Calculated properties

triclinic Mg4SbAs7 (space group P1) | PET-OMat-S (machine-learned potential) | isotropic aggregate VS: 2.222 km/s | Debye characteristic temperature from elastic data: 241.8 K
Ba3CaTe4 (space group Cmmm) | optB88-vdW | isotropic aggregate VS: 1.972 km/s | Debye characteristic temperature from elastic data: 189.3 K
orthorhombic TaVAsP (space group Imm2) | DFT-PBEsol | isotropic aggregate VS: 3.412 km/s | Debye characteristic temperature from elastic data: 457.9 K
trigonal gallium aluminum nitride (GaAl5N6) (space group P31m) | DFT-PBEsol | isotropic aggregate VS: 5.570 km/s | Debye characteristic temperature from elastic data: 838.1 K
orthorhombic MgSiPSb (space group I2_12_12_1) | BEEF-vdW | isotropic aggregate VS: 2.820 km/s | Debye characteristic temperature from elastic data: 317.4 K
monoclinic cesium sodium indium oxide (CsNaIn2O2) (space group Cm) | hybrid DFT (HSE06) | isotropic aggregate VS: 1.540 km/s | Debye characteristic temperature from elastic data: 172.7 K
monoclinic gallium aluminum bismuth antimonide (Ga3Al2Bi3Sb2) (space group C2) | PET-OMat-S (machine-learned potential) | isotropic aggregate VS: 2.024 km/s | Debye characteristic temperature from elastic data: 210.3 K
tetragonal copper indium gallium sulfide (Cu2InGaS4) (space group I-4) | DFT (r2SCAN) | isotropic aggregate VS: 2.646 km/s | Debye characteristic temperature from elastic data: 325.7 K
Ca2SnSe2S2 (space group Pbam) | DFT-PBEsol | isotropic aggregate VS: 2.622 km/s | Debye characteristic temperature from elastic data: 301.9 K
CoAl2 (space group P4/mmm) | hybrid DFT (HSE06) | isotropic aggregate VS: 4.159 km/s | Debye characteristic temperature from elastic data: 566.0 K
rhombohedral InGa4AsP4 (space group R3m) | DFT-PBEsol | isotropic aggregate VS: 3.150 km/s | Debye characteristic temperature from elastic data: 373.8 K
Pt2Mo-type MoNi2 | DFT (r2SCAN) | isotropic aggregate VS: 3.193 km/s | Debye characteristic temperature from elastic data: 464.9 K
LaInSe2 (space group Pmn21) | DFT-PBEsol | isotropic aggregate VS: 2.183 km/s | Debye characteristic temperature from elastic data: 244.7 K
monoclinic Ga2BAlN3As (space group Pm) | hybrid DFT (HSE06) | isotropic aggregate VS: 4.567 km/s | Debye characteristic temperature from elastic data: 662.2 K
monoclinic Sn2GeSiO8 (space group C2/m) | DFT-PBEsol | isotropic aggregate VS: 4.318 km/s | Debye characteristic temperature from elastic data: 657.5 K
tetragonal CuAu2SbSe4 (space group I-4) | DFT-PBEsol | isotropic aggregate VS: 1.350 km/s | Debye characteristic temperature from elastic data: 156.1 K
orthorhombic AlBAsSb (space group Pmm2) | DFT-PBEsol | isotropic aggregate VS: 3.178 km/s | Debye characteristic temperature from elastic data: 383.8 K
Nb2Ta3V (space group R-3m) | SevenNet-0 (machine-learned potential) | isotropic aggregate VS: 1.775 km/s | Debye characteristic temperature from elastic data: 227.7 K
AlGa5N6 (space group R3) | DFT-PBEsol | isotropic aggregate VS: 4.397 km/s | Debye characteristic temperature from elastic data: 650.1 K
monoclinic Pb2Sn4Te3Se3 (space group C2/m) | DFT-PBEsol (remark: doubtful: it relaxed to a cell whose proportions differ from the given one's by over 8%) | isotropic aggregate VS: 1.986 km/s | Debye characteristic temperature from elastic data: 213.1 K
monoclinic CuHg2GaTeS3 (space group Cm) | DFT-PBEsol | isotropic aggregate VS: 1.781 km/s | Debye characteristic temperature from elastic data: 207.9 K
Mg2CdHgS2Se2 (space group Pmm2) | DFT-PBEsol | isotropic aggregate VS: 1.817 km/s | Debye characteristic temperature from elastic data: 207.2 K
orthorhombic Co9CuPd2 intermetallic (space group Immm) | MACE-MPA-0 (machine-learned potential) | isotropic aggregate VS: 3.102 km/s | Debye characteristic temperature from elastic data: 451.2 K
monoclinic Ca6Bi3IBr2 (space group C2/m) | DFT-PBEsol | isotropic aggregate VS: 1.667 km/s | Debye characteristic temperature from elastic data: 173.1 K